With r²SCAN, we obtain for F6 Mg2 Sn1 [P-62m, hexagonal] a heat of formation of -3.20 eV atom⁻¹. With HSE06, we obtain for Co1 Ti4 Zr1 [P4/mmm, tetragonal] a heat of formation of -0.11 eV atom⁻¹. With rVV10, we obtain for Mn2 S8 Ti1 V1 [P1, triclinic] a heat of formation of -0.94 eV atom⁻¹. With r²SCAN, we obtain for Ag2 Au1 Ga6 Pd1 [P2, monoclinic] a heat of formation of -0.09 eV atom⁻¹. With rMS-RPBEl, we obtain for Hg3 Pb1 Te4 [Cm, monoclinic] (remark: doubtful: it includes the strain energy of another functional's geometry) a heat of formation of -0.17 eV atom⁻¹. With LDA, we obtain for Ag1 Co1 Ru1 [P3m1, trigonal] (remark: doubtful: it includes the strain energy of another functional's geometry) a heat of formation of 0.35 eV atom⁻¹. Calculations on Mn2 W1 Zn1 [P4/mmm, tetragonal] with LDA yield a heat of formation of 0.08 eV atom⁻¹. With r²SCAN, we obtain for Ga1 Hf1 Pd1 Ru1 [F-43m, cubic] a heat of formation of -0.66 eV atom⁻¹.